Calculated properties

r²SCAN gives monoclinic As₂Os₃S₄ (P2₁/c, #14) an atomic volume of 16.3 Å³/atom.

r²SCAN gives Nb20Ir3Ga7 (Pm) a density ρ of 9.68 g/cc, an energy relative to competing phases of 43 meV atom⁻¹, an atomization energy per atom of 6.08 eV per atom and a DOS at EF of 0.82 per eV per atom.

r²SCAN predicts that PdCu6Au6Zn3 (P4/mmm) has a ΔHf of -0.13 eV per atom.

r²SCAN predicts that Ti2ZnSb3 (Fmm2) has a bulk modulus of 78 GPa.

HSE06 predicts that scheelite-type BaWO4 (I41/a) has a computed electronic band gap of 6.32 eV.

GGA-PBEsol predicts that V20PTe15 (Pm) has an atomic volume of 19.2 Å³/atom.

r²SCAN gives hexagonal Be₃CaO₄ (P-62c, #190) a density ρ of 2.80 g/cc, an energy relative to competing phases of 78 meV atom⁻¹ and an atomization energy per atom of 6.07 eV per atom.

the study of doping limits (r²SCAN, against HSE06's band edges) predicts that cubic Cs₂Ge₂O₃ (I2₁3, #199) has a p-type dopability limit above the valence band edge of -0.32 eV and an n-type pinning energy below the CBM of 0.67 eV.

r²SCAN+rVV10 predicts that a neutral vacant Te site (VTe) in trigonal PbSrTe₂ (P-3m1, #164) (Te-rich regime) has an E_f of 2.67 eV.

r²SCAN gives a (110)-oriented tetragonal AlGaNa₂Se₄ surface (I-42m, #121) an ionization potential (IP) of 4.35 eV.

r²SCAN+rVV10 predicts that rhombohedral CoCrNbNiO₆ (R-3, #148) has a total magnetic moment per atom of 0.00 μB/atom.

r²SCAN+U gives tetragonal CrMo₂O₆ (P4₂/mnm, #136) a ΔHf of -2.12 eV per atom.

r²SCAN+D4 gives monoclinic AlLi₆Se₄₉Ta₂₄ (C2/m, #12) a ΔHf of -0.97 eV per atom.

r²SCAN predicts that the (001) surface of La2BC (C2/m) has a work function of 3.03 eV.

HSE06 gives 3R-AgO₂Sc a computed direct band gap of 4.16 eV.

r²SCAN+rVV10 predicts that triclinic Ca₄F₄O₈WY₂ (P-1, #2) has an atomic volume of 13.5 Å³/atom.